LDA on PBEsol geometries run on hexagonal VSi2 (space group P6222), random distribution of silicon vacancies, defect site fraction 5.8/100 overall, 9% on Si sites, spin-polarized with FM initial guess finished: mean size of an atom's magnetic moment = 0.00 μB, largest size of an atom's magnetic moment = 0.00 μB
r2SCAN+rVV10 run on Al2O3 (amorphous, surface OH: 7.2 nm⁻²), band of the bend of OH bonded to two Al (the 3rd highest in wavenumber of 4 such; one mode per cell) at the reacting site after the step O-H* + HfCl4 → O-HfCl3* + HCl, cell area 1.1 nm² (remark: one small patch, and a learned potential made the glass; other bonds also changed, which the equation doesn't show; the product may have lower forms) finished: share of the named motion in the band = 77 %
HSE06 run on α-quartz SiO2 (space group P3221), F on O's site next to Zr on Si's site, charge 0, spin 1/2, about C1 symmetry, nucleus: Si with 4 O at 1.61 to 1.62 Å, 4.83 Å from the atom with the most spin (remark: this charge is never the stable one; the isotropic part lacks core polarization) finished: isotropic ²⁹Si hyperfine coupling a = -37.7 MHz, axial ²⁹Si hyperfine coupling b (A∥ = a + 2b) = -1.93 MHz
r2SCAN with HSE06 band edges run on cubic ordered In0.25Al0.75As (space group P-43m), Mg-for-Al substitution (Mg(Al)), ordered compound, μ_i set to the pure elements (remark: not checked against measurements) finished: formation energy with Fermi level in mid gap = 0.10 eV, most stable charge with Fermi level in mid gap = -1 e
RPBE run on isolated Nb(ads) at step B (triangular microfacet) of Zn(0001) (remark: the same calculation in r2SCAN+rVV10 missed its lab check on barriers) finished: hopping barrier on the upper terrace = 1.040 eV
rev-vdW-DF2//r2SCAN+rVV10 run on Si0.5Ge0.5(100)-(2×1), with one Cl on each dimer atom, etch step (*Ge)SiCl3 + H(g) → *Ge• + SiHCl3(g) (H• breaking the last Si-Ge back bond, from the Si side; once the site has reacted with 2 Cl2), at a site with one Si that starts bonded to Cl at 2.07, Cl at 2.07, Cl at 2.08, Cl at 2.69 and Ge at 2.55 Å, whose 2.55 Å bond breaks, 1.22 nm² cell (remark: not checked against measurements; includes the strain of a crowded layer; may include the relief of strain in an etched pit; one random arrangement of the alloy; other bonds change too) finished: reaction energy (from the separated reactants to the separated products) = -3.49 eV
PBEsol on HSE06 geometries run on orthorhombic HfO2 (space group Pca21), H–Ti defect pair (H(i)–Ti(Hf)), charge 0, spin 1/2, about C1 symmetry, nucleus: Hf with 7 O at 2.03 to 2.23 Å, 3.89 Å from the atom with the most spin (remark: the electron may be partly the host's own) finished: net spin on the atom (in its Voronoi cell) = 0.005 electrons
ωB97M-V/SMD//B3LYP-D4 run on Si–O bond cleavage in Si(OH)3-OSi(OH)3 (a cluster model of SiO2) by HF in aqueous solution, +1 explicit H2O, [etchant] = 1 M, associative route (remark: this method missed its lab check; in ωB97M-V/SMD it lies below a neighboring minimum, so is no barrier from that side) finished: Gibbs energy of the fourth transition state relative to the separated reactants (Si-O breaks, 25 °C) = 31.1 kJ/mol
PBEsol on r2SCAN+rVV10 geometries run on freestanding (101)-oriented tetragonal Hf0.5Zr0.5O2 (P42/nmc) thin film with a thickness of 5 cation layers, indexed with a = 3.6 Å, b = 3.6 Å, c = 5.2 Å, alternating Hf/Zr layers, coverage of 3 NH3 per 45 Å² surface cell on each side (remark: not checked against measurements; it may have no barrier to the lower form; sensitive to the arrangement of H; only metastable) finished: magnitude of the difference between its faces' vacuum levels = 0.07 eV
HSE06 run on cubic ordered Mg0.125Zn0.875Se (space group F-43m), Ir-for-Zn substitution (Ir(Zn)), ordered-alloy cell, site 4b, Se coordination number 4, mean interatomic distance to these Se atoms 2.47 Å finished: lowest stable charge = -1 e
HSE06 run on zinc-blende BAs, Sc-for-B substitution (Sc(B)), overall spin moment 1 μB when the defect charge is +1, 0 μB when it is 0 (remark: it has rearranged away from the named sites; such energies were too low in their lab check) finished: vertical emission energy if radiative (electron capture at charge +1) = 1.25 eV, vertical photoionization energy (hole release from charge +1) = 0.58 eV
r2SCAN run on cubic Y2O3 (space group Ia-3), Hf on Y's site, on the Y site with 6 O neighbours at a mean 2.28 Å, net spin 1 μB at charge 0 and 0 μB at charge -1, in a metastable form at charge 0 (remark: this method missed its lab check) finished: transition level above valence band (0/-1) = 4.62 eV, transition level below conduction band (0/-1) = 0.05 eV